Simulation summary

C7 Ge1 in P-43m, #215; DFT (PBE); energy of mixing from C and Ge in the Fd-3m structure 718.8 meV/atom